DFT results

PBE run on lithium iron zinc arsenide (LiFe2ZnAs2) [P4mm], -1% uniaxial strain along [001] finished: N(E) within ~0.2 eV of EF = 0.512 states/eV per atom, total energy per atom referenced to zero strain = 0.597 meV/atom, stress along the uniaxial loading direction (positive for tension) = -1.558 GPa
LDA run on ordered Mg0.5Cd0.5F2 [Cmmm], -1.5% biaxial strain in the (010) plane finished: minimum optical phonon frequency ω_min at the Γ point (imaginary modes negative) = -71.80 cm-1